{"formula": "rhombohedral Bi4F15", "sg": "R-3c", "xc": "r2SCAN", "bulk modulus B_0 [GPa]": 54}
{"formula": "monoclinic SiS2", "sg": "P2_1/c", "xc": "r²SCAN+rVV10", "bulk modulus B_0 [GPa]": 16}
{"formula": "trigonal AgZnGa", "sg": "P3m1", "xc": "r2SCAN", "bulk modulus B_0 [GPa]": 85}
{"formula": "orthorhombic Ta5VRu6", "sg": "Immm", "xc": "r2SCAN", "bulk modulus B_0 [GPa]": 255}